Task: estimate the PBEsol result for a (11-20)-oriented surface of delafossite AgAlO2 (R-3m) (8.6 Å thick).
Answer: computed direct gap E_g,dir 1.477 eV

Task: estimate the PBE result for a neutral C-site vacancy in ordered Ta0.5Nb0.5C (R-3m) (28 atoms per supercell).
Answer: density of states N(E) averaged over approximately E_F ± 0.4 eV 0.366 states/eV per atom

Task: estimate the PET-MAD-S 1.6 (machine-learned potential) result for KSr2AsI2 (P-6m2).
Answer: volume 38.1 Å3/atom

Q: What does r²SCAN give for In incorporated on the Ti sublattice (site 2 of 2) in HfWTi2O8 (Cmm2) (1 of 4 replaced) (remark: doubtful)?
A: The density of states N(E) averaged over approximately E_F ± 0.4 eV is 0.280 states/eV per atom and the spin polarization near the Fermi level is 37.18 %.

Task: estimate the PBEsol result for PdNiGe2 (P21/m).
Answer: volume 14.5 Å3/atom

Q: What does HSE06@PBE give for WTeS (C2/m)?
A: The computed direct gap E_g,dir is 1.538 eV.

Task: estimate the HSE06 result for a (001) film of YSb (approximately 9 Å thick).
Answer: computed energy gap 0.00 eV

Task: estimate the PBEsol result for Sn incorporated on the P sublattice (site 4 of 6) in ordered In0.5Ga0.5P (Pm) (1 of 12 replaced).
Answer: substitution energy 1.84 eV

Q: What does PBEsol give for a (11-20)-oriented surface of Mn2BiAs (P-6m2) (3.8 Å thick)?
A: The magnetic moment per atom is 1.48 Bohr magnetons per atom.

Task: estimate the HSE06@PBE result for a sheet of GaBiSb6Se4Te8 (remark: doubtful).
Answer: ionisation energy 5.17 eV

Task: estimate the PBE result for a (111)-oriented surface of Cu3Au-type MnPt3 (6.8 Å thick).
Answer: computed energy gap 0.00 eV

Task: estimate the HSE06@PBE result for the (100) surface of CsLiTeO4 (I-4) (6.0 Å film).
Answer: computed direct gap E_g,dir 4.925 eV